DFT results

Within a test of r2SCAN+U's magnetic order (no splitting calculated), MnWO4 (I4_1md) (remark: not an altermagnet) is found to have a mean altermagnetic splitting in HSE06 of 0.000 eV.
When Al2Te3 (phase not stated) is measured, the formation enthalpy is -78 kcal/mol, or -0.676 eV/atom (298 K, combustion microbomb calorimetry). Within a learned potential, on a structure that the potential relaxed and DFT didn't, Al2Te3 (C2/m) is found to have a volume by a learned potential, on a structure that it relaxed and DFT didn't of 32.20 Å³ per atom, a formation energy by a learned potential, on a structure that it relaxed and DFT didn't of -0.539 eV per atom and an energy above rivals by a learned potential, on a structure that it relaxed and DFT didn't of 29 meV per atom.
MgCo8Ru3 (P-3m1) was studied in DFT-PBEsol, where its formation energy equals 0.2 eV/atom.
Within DFT-r2SCAN, Sc2Ta3Ir5 (P2/m) is found to have a formation energy of -0.8 eV/atom.
Ni3TeO6 (Pnnm) was studied in r2SCAN+U, where its magnetic moment equals 0.0 μB/atom.
Within DFT-HSE06, Ba2Fe2O5 (P1) is found to have a calculated band gap of 3.1 eV.
Within r2SCAN+rVV10, MgPdBi2 (P-3m1) is found to have a volume of 25 Å³/atom.
Mn3Co4Pt (P-6m2) (NM calculation) was studied in DFT-r2SCAN, where its density equals 11.43 g/cm³, its cohesive energy equals 3.90 eV/atom and its states at Fermi level equals 1.704 per eV per atom.
Within r2SCAN+DMFT on the frontier bands at 600 K, paramagnetic, MoAsO4 (Pna2_1) (bands: r2scan, kelvin: 600) is found to have a lasting local moment by DMFT on the frontier bands of 1 μB.
Fr5Sr3PtBi3 (Pmn2_1) was studied in r2SCAN+rVV10, where its calculated band gap equals 1.0 eV.
Within r2SCAN+U, FeF5 (I4_1md) is found to have a lead of parallel spins over the best other order of -84 meV per magnetic atom.
Within r2SCAN+U, MnNbO4 (I41md) is found to have a shear modulus of 83 GPa and a Young's modulus of 217 GPa.
The (001) surface of K2Ba3Nb2Re2O13 (I4/mmm) was studied in DFT-r2SCAN, where its surface energy equals 0.5 J/m2.
alpha-SrHfSe3(101) was studied in r2SCAN+rVV10, where its surface energy equals 0.5 J/m2.
Within DFT-r2SCAN, Sr2MoO5 (Pnma) is found to have a volume of 14 Å³/atom.
Mn6ZnGeN2 (Pmmn) was studied in DFT-r2SCAN, where its bulk modulus equals 94 GPa.